Calculated properties

Calculations on Ca$_{55}$Al$_{45}$ glass with r²SCAN (remark: a learned potential made the glass; this method failed its lab check) yield a thermal conductivity k at 300 K of 3.35 W/m·K, a κ$_{el}$(300 K) of 2.90 W/m·K and a lattice component of the thermal conductivity at 300 K of 0.45 W/m·K.